crystal, symmetry, measured, functional, remark, heat of formation [eV per atom]
orthorhombic chromium platinum arsenide CrPt₃As₂, Ibam, -, HSE, not the ground state; doubtful: it includes the strain energy of another functional's geometry, -0.17
tetragonal manganese cobalt germanide MnCoGe, I4mm, -, HSE, doubtful: it relaxed to a cell whose proportions differ from the given one's by over 8%, -0.15
triclinic Ir₄Pt₆Ni₂CuAu₃, P1, -, HSE, doubtful: it includes the strain energy of another functional's geometry, 0.10
orthorhombic Rh-Sn-Pb compound Rh₂Sn₃Pb, Fmm2, -, r²SCAN, -, -0.28
MnGeSe4, C2/m, -, r²SCAN, doubtful: it includes the strain energy of another functional's geometry, -0.42
orthorhombic hafnium tungsten boride HfWB₂, Amm2, -, r²SCAN, -, -0.71
tetragonal Bi₂S₂Te, I4/mmm, -, RPA@r2SCAN, -, -0.22
CdPb4Te2Se3, Cm, -, HSE, -, -0.52
monoclinic Ta-Nb-Cu-Al compound TaNb₂Cu₂Al₇, Cm, -, SCAN, doubtful: it includes the strain energy of another functional's geometry, -0.27
Y3Ga2SiGe, Cm, -, DFT-LDA, doubtful: it includes the strain energy of another functional's geometry, -0.80
orthorhombic potassium calcium bismuth oxide KCa₂BiO₅, Immm, -, DFT-LDA, doubtful: it includes the strain energy of another functional's geometry, -2.10
orthorhombic Co-In-Al compound CoInAl₂, Cmcm, -, r2SCAN+rVV10, -, -0.16
hexagonal Ba-Mg compound Ba₅Mg, P6̄2m, -, HSE, -, 0.07
tetragonal Sc-W compound Sc₂W, I4/mmm, -, HSE, -, 0.39
CrAuTe4, P2/m, -, HSE, doubtful: it includes the strain energy of another functional's geometry, -0.25
tetragonal zirconium niobium nickel antimonide ZrNbNi₁₂Sb₂, I4/mmm, -, GGA-PBEsol, -, -0.27
monoclinic mercury manganese fluoride HgMnF₆, C2/m, -, SCAN+rVV10, -, -2.27
monoclinic ZnScAlSe₂Te₂, C2, -, PET-MAD-S 1.6 (machine-learned potential), -, -0.96
tetragonal Ni-Ag compound NiAg₈, I4/mmm, -, SCAN, doubtful: it includes the strain energy of another functional's geometry, 0.10
tetragonal Fe-Co-Ga compound Fe₄CoGa₅, P4/mmm, -, SevenNet-l3i5 (machine-learned potential), -, -0.18
rhombohedral SbInPAs, R3m, -, vdW-DF-C09, "doubtful: the cells may differ in a second way, such as a distortion that only some of them made, so their differences needn't come from the stated change", 0.19
Sr2RuSe4, I4/mmm, -, OFR2, -, -1.08
cubic Ti-Pt-Ni-Mg compound TiPtNiMg, F4̄3m, -, BEEF-vdW, -, -0.60
orthorhombic barium bismuth iodide Ba₄BiI₅, Immm, -, WC, doubtful: it includes the strain energy of another functional's geometry, -1.91
tetragonal Sr-Mg-Hg compound SrMg₂Hg₂, I4/mmm, -, GGA-PBEsol, -, -0.42
orthorhombic Hf-Ir-Au compound HfIrAu, Cmcm, -, rev-vdW-DF2, -, -0.65
monoclinic SiO₂ (silicon dioxide), C2/m, SiO2 (α-tridymite): formation enthalpy = -909.06 kJ/mol (298 K), r²SCAN, -, -2.86
Li8Sn, I4/mmm, -, r2SCAN+rVV10, doubtful: it includes the strain energy of another functional's geometry, -0.19
Ti3MoN4, R-3m, -, GGA-PBEsol, -, -1.56
VTl2F4, I4/mmm, -, GGA-PBEsol, -, -2.02
tetragonal plutonium indium germanide Pu₂InGe, P4/mmm, -, PET-OMat-S (machine-learned potential), not the ground state, -0.38
monoclinic zinc titanium telluride ZnTi₂Te₄, C2/m, -, N12, -, -0.55